Calculated properties

Ti2Bi(100) (I4/mmm, No. 139), slab thickness = 8.1 Å by r2SCAN+SOC (remark: doubtful: the cells may differ in a second way, such as a distortion that only some of them made, so their differences needn't come from the stated change) => surface formation energy 1.33 J m⁻²
Co6PdPtNi (Cm, No. 8) by PET-OMat-S (machine-learned potential) => B_0 165 GPa